InPSTe2 [Imm2] by r2SCAN (remark: doubtful) -> DOS within ~0.2 eV of EF 0.377 states/eV per atom
Co3Pt7 [C2/m] by r2SCAN-L -> DOS within ~0.2 eV of EF 1.022 states/eV per atom, spin polarisation near the Fermi level -33.60 %, largest local magnetic moment (spin contribution) 1.988 Bohr magnetons